Computed values

| formula | symmetry | case | functional | ⟨d(Mg–O)⟩ over 3 O neighbors of the defect Mg [Å] |
|---|---|---|---|---|
| α-Al2O3 | R-3c | Mg on Al's site, charge -1, C3 symmetry | PBEsol at r2SCAN's lattice | 1.943 |